We ran r²SCAN on a neutral Mn-site vacancy (V$_\text{Mn}$) in Zn$_{6}$NiMn [P4/mmm] (supercell of 32 atoms) and found that its electronic DOS in a window of about ±0.4 eV centered on the Fermi energy is 0.327 states/eV per atom, its spin polarization ratio near the Fermi energy is -11.58 %, its total magnetic moment per cell is 10.02 μ_B and its largest atomic spin magnetic moment is 3.696 μ_B. When the (101) surface plane of Tl$_{2}$Pd [I4/mcm] (film thickness 6.5 Å) is calculated with HSE06, the calculated band gap E$_{g}$ is 0.00 eV. Measurements on bulk Tl2Pd (C16, I4/mcm) find a band gap of 0 eV (a metal, no gap). We ran HSE06 on the (100) surface plane of NiSr$_{2}$O$_{3}$Cl [P4/nmm] (film thickness 7.6 Å) and found that its ionization potential is 5.81 eV. We ran PBEsol on the (010) surface plane of FeSb$_{2}$ [Pnnm] (film thickness 9.6 Å) and found that its electronic DOS in a window of about ±0.2 eV centered on the Fermi energy is 0.723 states/eV per atom, its spin polarization ratio near the Fermi energy is -5.95 % and its largest atomic spin magnetic moment is 1.836 μ_B. When Pd replacing Ni (Pd$_\text{Ni}$) in wolframite WNiO$_{4}$ (25% Pd-doped) is calculated with r²SCAN (remark: not the ground state), the total magnetic moment per cell is 4 μ_B and the largest atomic spin magnetic moment is 1.679 μ_B. We ran r²SCAN on As replacing Cu (As$_\text{Cu}$) in auricupride (Cu$_{3}$Au) (on 1 of 24 sublattice sites) and found that its substitutional energy is 0.78 eV. When CaScCu2Ge2 [P-3m1] is calculated with PBEsol, the electronic DOS in a window of about ±0.4 eV centered on the Fermi energy is 0.367 states/eV per atom. When neutral Ba on the Ca site (Ba$_\text{Ca}$) in Ca$_{2}$BaBr$_{6}$ [P$\bar{3}$1m] (relative to the pure elements, supercell of 27 atoms) is calculated with r²SCAN, the defect formation energy is -0.15 eV. We ran HSE06 on Cu replacing Cd (Cu$_\text{Cd}$) in CdCa$_{2}$AsSb [Cmc2$_{1}$] (on 1 of 6 sublattice sites) (remark: doubtful) and found that its substitutional energy is 0.96 eV. When Zn$_{5}$MgS$_{2}$Se$_{4}$ [Cm] is calculated with PET-OMAD-S (machine-learned potential), the Hill shear modulus is 26.15 GPa, the E$_{VRH}$ is 68.94 GPa, the ν$_{H}$ is 0.318, the longitudinal wave speed c$_{L}$ in a polycrystal is 4.606 km/s, the transverse acoustic velocity v$_{T}$ in polycrystalline form is 2.377 km/s and the elastic Debye temperature θ$_{D}$ is 283.4 K. We ran HISS on Gd2Te3 [Pnma] and found that its calculated band gap E$_{g}$ is 0.24 eV. When RhRuMnGe [F$\bar{4}$3m] is calculated with v2-sregTM, the electronic DOS in a window of about ±0.4 eV centered on the Fermi energy is 0.525 states/eV per atom, the spin polarization ratio near the Fermi energy is 90.72 % and the largest atomic spin magnetic moment is 3.380 μ_B. When CuNi$_{3}$Co$_{3}$ [P6$_{3}$/m] is calculated with EAM (force field) (remark: without LO-TO splitting), the highest optical phonon frequency at Γ is 309 1/cm. We ran RS-DDH on a neutral Br interstitial in MoOBr4 [I4] (30-atom cell) and found that its calculated maximum bandgap in the neighbourhood of the Fermi energy is 0.480 eV, its calculated E$_{gap}$ (HOMO-LUMO) is 0.292 eV, its total magnetic moment per cell is 1 μ_B and its largest atomic spin magnetic moment is 0.384 μ_B. When Bi$_{2}$Pb$_{2}$AsPO$_{10}$ [P1] is calculated with r2SCAN+rVV10, the V/N is 15.1 Å^3/atom. We ran OFR2 on a neutral Pt vacancy (site 2 of 4) in Hf2Pt9Bi [P4/mmm] (24-atom cell, from the pure elements) (remark: doubtful: it includes the strain energy of another functional's geometry) and found that its defect formation energy is 2.13 eV.